Computed values

crystal  space group  theory  volume [Å3/atom]
orthorhombic Cu₃MnPd₂  Fddd  DFT-r2SCAN  13.2
trigonal CGe₂NNb₄  P3̄m1  DFT-r2SCAN  14.2
tetragonal H₄Li₂Pd  I4/mmm  DFT-r2SCAN  9.4
orthorhombic Ca₂MnN₃  Cmce  DFT-r2SCAN  13.5
orthorhombic CoGe₂Ho  Cmcm  DFT-r2SCAN  17.3
C15H15NO2  P-1  r2SCAN+rVV10  8.5
orthorhombic AsPtRb₂  Cmcm  r2SCAN+rVV10  29.3
monoclinic Li₅O₄Y  P2/m  DFT-r2SCAN  9.7
orthorhombic N₂OTiZn₂  Cmc2₁  DFT-r2SCAN  12.1
monoclinic Cu₄F₈Rb  C2/m  DFT-r2SCAN  17.5
tetragonal HfSc₂TiZr₄  P4/mmm  DFT-r2SCAN  22.7
triclinic Nb₂V₅W₂  P1̄  DFT-r2SCAN  15.0
cubic CrH₆Ra₂  Fm3̄m  DFT-r2SCAN  15.8
tetragonal Co₃FeGa₂  P4/mmm  DFT-r2SCAN  11.6
tetragonal AgAu₃La₂Si₄  P4̄m2  DFT-r2SCAN  19.8
KCuZrTeS2  Cmcm  r2SCAN+rVV10  25.1
tetragonal GaMg₄Pt₅  P4/mmm  DFT-r2SCAN  15.3
tetragonal MgPd₄Sn₃Sr₂  P4̄m2  DFT-r2SCAN  23.0
tetragonal Ga₅Ni₂Zr  I4/mmm  DFT-r2SCAN  14.5
monoclinic HfMgZn₁₁  C2/m  DFT-r2SCAN  15.0
tetragonal Hf₂MnZn  P4/mmm  DFT-r2SCAN  17.8
orthorhombic La₃PtZn₃  Imm2  DFT-r2SCAN  25.3
tetragonal FeGe₃Pr  I4mm  DFT-r2SCAN  18.9
trigonal CrO₆TaY  P3̄1c  r2SCAN+U  12.2